First-principles data

At the DFT-r2SCAN level, a neutral Si monovacancy (site 2 of 2) in rhombohedral CdZnSi2O6 (R3) (40-atom supercell) shows a net spin moment of the cell of 4 μB and a largest spin moment on one atom of 0.460 μB.
According to LAK, a neutral Te vacancy in KLiTe (P4/nmm) (under -1% of biaxial strain in the (001) plane, 24-atom cell, from the pure elements) (remark: doubtful: it includes the strain energy of another functional's geometry) has a formation energy of 4.28 eV.
At the DFT-r2SCAN level, TaNb3O8 (Cmmm) shows a density of states within about 0.4 eV of the Fermi level of 0.343 states/eV per atom.
According to revPBE, a 2D sheet of Cr2I5Cl (remark: doubtful) has an electron affinity of 4.63 eV.
According to DFT-PBE, In substituting for Ge in HfGeO4 (I41/a) (1 in 4) has a lattice constant a of 4.985 Å, a lattice constant c of 10.60 Å, a mean distance from the doped site to its 4 nearest neighbours of 2.052 Å and a change in volume per atom of 4.021 %.
At the MS2 level, a (100)-oriented surface of C54 titanium digermanide (Fddd) (3.7 Å slab) shows a density of states within about 0.2 eV of the Fermi level of 0.568 states/eV per atom.
At the DFT-PBEsol level, a (010)-oriented surface of monoclinic TiVSi4 (P21/m) (5.3 Å slab) shows a density of states within about 0.2 eV of the Fermi level of 0.593 states/eV per atom.
At the DFT-PBEsol level, trigonal HfSiC2 (P3m1) shows a shear modulus (Hill average) of 34.23 GPa, a Young's modulus (Hill average) of 96.43 GPa, an elastic constant C11 of 296.7 GPa and an elastic constant C12 of 103.4 GPa.
At the DFT-r2SCAN level, Nb substituting for W (site 2 of 3) in WMoSi4 (P2) (1 in 6) shows a substitution energy of -0.88 eV.
According to r2SCAN+D3(BJ), monoclinic In3GaAlP2As3 (Cm) (remark: doubtful: it includes the strain energy of another functional's geometry) has a formation energy of -0.43 eV per atom.
According to PBE+D3, Sb substituting for Se (site 1 of 3) in monoclinic Mg4Se3Te (Cm) (-1.5% biaxial strain in the (001) plane ({10-11} of the parent hexagonal lattice), 8.33% Sb doping) has a net spin moment of the cell of 1 μB and a largest spin moment on one atom of 0.541 μB.
According to MACE-MPA-0 (machine-learned potential), a neutral Sn monovacancy (site 2 of 2) in orthorhombic Sn3GeO8 (Immm) (24-atom supercell, elemental reference states) has a formation energy of 11.18 eV.
At the DFT-PBE level, a neutral Zr vacancy in HfZrTiN3 (P3m1) (24-atom cell, from the pure elements) (remark: doubtful: it includes the strain energy of another functional's geometry) shows a formation energy of 2.32 eV.
According to MACE-MPA-0 (machine-learned potential), antiperovskite Ca3PbO has a shear modulus (Hill average) of 40.10 GPa, a Young's modulus (Hill average) of 96.24 GPa, an elastic constant C11 of 94.77 GPa, an elastic constant C12 of 32.86 GPa, an elastic constant C44 of 47.67 GPa and a Poisson's ratio (Hill average) of 0.200.
At the DFT-PBEsol level, a (100)-oriented surface of tetragonal LaCuAl3 (I4mm) (4.3 Å slab) shows a mean distance to the nearest neighbour of 2.580 Å, a distance between the film's outermost nuclei of 2.372 Å and a shortest distance between two atoms of 2.409 Å.
At the HSE06@PBE level, monoclinic W2Mo2SSe7 (Cm) shows a calculated widest gap near the Fermi level of 1.246 eV and a calculated gap between filled and empty levels of 1.246 eV.
At the SevenNet-l3i5 (machine-learned potential) level, rhombohedral MgZnScAl3O8 (R3m) shows a bulk modulus of 174 GPa.
According to DFT-r2SCAN, a (100)-oriented surface of orthorhombic RhCo (Pmmn) (6.5 Å slab) has a net magnetic moment of 1.51 μB per atom.
According to MACE-MPA-0 (machine-learned potential), cubic Al3Ni (Pm-3m) has an energy of mixing from Al and Ni in the Fm-3m structure of -221.8 meV/atom.
According to PW91, the (100) surface of ZrPtGe2 (Pmn21) (4.1 Å film) has a density of states within about 0.2 eV of the Fermi level of 0.512 states/eV per atom.
At the DFT-PBE level, neutral H in an interstitial position in 3C-carborundum (C-rich case, periodic cell with 54 atoms) shows a formation energy of 2.59 eV.
According to MACE-MPA-0+D3(BJ) (machine-learned potential), a (010)-oriented surface of orthorhombic MgZn3O4 (Amm2) (7.9 Å slab) has a surface energy of 2.62 J/m².
According to DFT-r2SCAN, a (100)-oriented surface of tetragonal La2Si3N4O3 (P-421m) (7.8 Å slab) (remark: doubtful: it includes the strain energy of another functional's geometry) has a surface energy of 2.32 J/m².
At the DFT-PBEsol level, triclinic Zn4Sn2SiGeN8 (P1) shows a hole mass (harmonic mean over directions) of 0.441 m_e and an energy of mixing from Zn2SnSiN4 and Zn2SnGeN4 in the Pc structure of 2.281 meV/atom.